First-principles data

Crystal  Symmetry  Theory  λep  Mean free path of electrons at 300 K [nm]
LaRhPdAu  Pmmm  r²SCAN  0.210  14.99
NiZnTe  F-43m, No. 216  r²SCAN  0.220  10.01